Calculated properties

Rb3Ti3P7S25 in #173 by r2SCAN+rVV10 → mn* parallel to the (001) plane 18 mₑ, electron effective mass along the c axis 2.5 mₑ